Simulation summary

Crystal  Space group  System  Functional  Formation energy [eV per atom]
TiGaRuIr  F-43m  1 + 1 superlattice  DFT-PBEsol  -0.8